Simulation summary

According to r²SCAN, LiCaMgSiN3 in C2/m (temp. 300 K) has a median free path of the heat carriers of 13 nm, a median group velocity of heat-carrying phonons of 4.5 km s⁻¹ and a median phonon lifetime (heat-carrying modes) of 2.7 ps.